First-principles data

Q: What does PBEsol+U+V (U and V by linear response) give for spinel Fe2MnO4 (element: Fe)?
A: The largest magnetic moment on any atom calculated with PBEsol+U+V is 3.98 μB.

Task: estimate the PBEsol+U+V (U and V by linear response) result for MnBeCl4 (Pc, No. 7) (element: Mn).
Answer: largest magnetic moment on any atom calculated with PBEsol+U+V 4.38 μB

Q: What does PBEsol+U+V (U and V by linear response) give for MnCs2O3 (Cmcm, No. 63) (element: Mn)?
A: The largest magnetic moment on any atom calculated with PBEsol+U+V is 2.50 μB.

Task: estimate the PBEsol+U+V (U and V by linear response) result for MnRb2F5 (P4/mmm, No. 123) (element: Mn).
Answer: largest magnetic moment on any atom calculated with PBEsol+U+V 3.23 μB

Q: What does PBEsol+U+V (U and V by linear response) give for Fe2O3 (C2/m, No. 12) (element: Fe)?
A: The largest magnetic moment on any atom calculated with PBEsol+U+V is 3.85 μB.

Q: What does PBEsol+U+V (U and V by linear response) give for MnCrO2(OH)2 (P21/c) (element: Mn)?
A: The largest magnetic moment on any atom calculated with PBEsol+U+V is 3.51 μB.

Task: estimate the PBEsol+U+V (U and V by linear response) result for LaCoO3 (P-1) (element: Co).
Answer: largest magnetic moment on any atom calculated with PBEsol+U+V 2.92 μB

Task: estimate the PBEsol+U+V (U and V by linear response) result for inverse spinel NiFe2O4 (Imma) (element: Fe).
Answer: largest magnetic moment on any atom calculated with PBEsol+U+V 3.90 μB

Q: What does PBEsol+U+V (U and V by linear response) give for FeF3 (Pnma) (element: Fe)?
A: The largest magnetic moment on any atom calculated with PBEsol+U+V is 3.98 μB.

Task: estimate the PBEsol+U+V (U and V by linear response) result for Al2FeRbF9 (Cmmm, No. 65) (element: Fe).
Answer: largest magnetic moment on any atom calculated with PBEsol+U+V 3.30 μB

Task: estimate the PBEsol+U+V (U and V by linear response) result for TiTlCl3 (C2/c, No. 15) (element: Ti).
Answer: largest magnetic moment on any atom calculated with PBEsol+U+V 1.53 μB

Q: What does PBEsol+U+V (U and V by linear response) give for Dy2CoRuO6 (P21/c) (element: Co) (remark: 4f moments left out)?
A: The largest magnetic moment on any atom calculated with PBEsol+U+V is 2.59 μB.

Task: estimate the PBEsol+U+V (U and V by linear response) result for AlFeBi2O6 (R3, No. 146) (element: Fe).
Answer: largest magnetic moment on any atom calculated with PBEsol+U+V 3.89 μB

Task: estimate the PBEsol+U+V (U and V by linear response) result for cubic FeCsO2 (element: Fe).
Answer: largest magnetic moment on any atom calculated with PBEsol+U+V 3.55 μB

Task: estimate the PBEsol+U+V (U and V by linear response) result for Mo3VO6 (R3, No. 146) (element: Mo).
Answer: largest magnetic moment on any atom calculated with PBEsol+U+V 1.71 μB

Q: What does PBEsol+U+V (U and V by linear response) give for LiFePO4 (Cmcm) (element: Fe)?
A: The largest magnetic moment on any atom calculated with PBEsol+U+V is 3.44 μB.